Simulation summary

Sr6Ca2La in P-1 by r²SCAN -> electrons outside the atoms per formula unit 0.24
Y13Co2 in P-1 by r²SCAN -> electrons outside the atoms per formula unit 0.74